formula, space group, case, method, result
AlBAs₂, No. 115, -3% biaxial strain in the (100) plane, PET-OMAD-S (machine-learned potential), "lattice thermal conductivity (κxx + κyy + κzz)/3 at 300 K 33.23 W/(m·K); 300 K lattice thermal conductivity (LTC) transverse to the c axis 42.16 W/(m·K); κL along the c axis at 300 K 15.36 W/(m·K); mean phonon thermal conductivity κph at 300 K, excluding phonon-isotope scattering 33.73 W/(m·K)"
TaRuC, No. 189, -, PBEsol, volume per atom 11.5 Å^3/atom
Rb3As, Fm-3m, -, AM05, lowest ω_opt(Γ) (< 0 if imaginary) 36.41 1/cm
Hf₂NbAl, No. 123, on the lattice of Hf2ZrAl, PBEsol, "electronic density of states near the Fermi level (within about 0.2 eV) 1.007 states/eV per atom; mean Fermi velocity ⟨vF⟩ 3.136 10⁵ m/s; polarization-averaged intraband plasma energy 4.199 eV; in-plane Drude plasma frequency 3.942 eV; Drude plasma energy ħω_p along the c axis 4.670 eV; bulk resistivity × MFP, directional mean 11.22 10⁻¹⁶ Ω m²"
Sc₃YO₆, No. 148, -, r2SCAN, calculated minimum vertical band gap 4.619 eV
Cd₄SSe₂Te, No. 38, -, r2SCAN, volume per atom 29.5 Å^3/atom
La₂YScO₆, No. 1, -, r2SCAN, total (electronic + ionic) dielectric constant 16.5
CuNb2Sb3, P-4m2, "+1.5% uniaxial strain along [001], other dimensions held", MN12-SX, electronic density of states near the Fermi level (within about 0.2 eV) 0.401 states/eV per atom